Simulation summary

When Ta5Fe in P4/mmm (+2.4% biaxial strain in the (100) plane) is calculated with EAM (force field), the lowest ω_opt(Γ) (< 0 if imaginary) is 61.75 cm-1.

When FeB-type HfSi in Pnma (under 2.5 GPa) is calculated with PET-OMAD-S (machine-learned potential), the lowest ω_opt(Γ) (< 0 if imaginary) is 110.8 cm-1.

We ran PET-OMat-S (machine-learned potential) on intermetallic TiNbRuAl5 in P4/mmm and found that its lowest ω_opt(Γ) (< 0 if imaginary) is 65.57 cm-1.

We ran GGA-PBEsol on intermetallic LaPdGa in C2/m and found that its lowest ω_opt(Γ) (< 0 if imaginary) is 74.75 cm-1, its electron-phonon mass enhancement parameter λ is 0.614 and its conduction-electron mean free path at 300 K is 3.603 nm.

We ran MACE-MPA-0 (machine-learned potential) on SrRhGa in P4/nmm (+1.5% biaxial strain in the (001) plane, other dimensions held) and found that its lowest ω_opt(Γ) (< 0 if imaginary) is 84.26 cm-1.

When intermetallic BaMg2Cu2 in I4/mmm is calculated with optB88-vdW, the lowest ω_opt(Γ) (< 0 if imaginary) is 97.63 cm-1.

When MgNi3S4 (magnesium nickel sulfide) in P-43m (+4.5% [001]/[110] shear strain) is calculated with PET-OMat-S (machine-learned potential), the lowest ω_opt(Γ) (< 0 if imaginary) is 88.51 cm-1.

When orthorhombic IrV (-1.5% strain along the [100] axis, no transverse cell relaxation) is calculated with GGA-PBEsol, the lowest ω_opt(Γ) (< 0 if imaginary) is 124.7 cm-1.

We ran GGA-PBEsol on intermetallic Ti3Ir2NiAl3 in P-62m (+1.5% isotropic strain within the (0001) plane) and found that its lowest ω_opt(Γ) (< 0 if imaginary) is 91.82 cm-1.

We ran HSE on intermetallic InSnCu4 in F-43m (in the unit cell of InNbCu4) and found that its lowest ω_opt(Γ) (< 0 if imaginary) is 65.06 cm-1.

We ran GGA-PBEsol on Cu4ZrTe4 (copper zirconium telluride) in I-42m (in the unit cell of Cu4TiTe4) and found that its lowest ω_opt(Γ) (< 0 if imaginary) is 58.03 cm-1.

When Pd3Cu5 in Cmmm (+0.8% uniaxial strain along [001]) is calculated with MEAM (force field), the lowest ω_opt(Γ) (< 0 if imaginary) is 86.20 cm-1.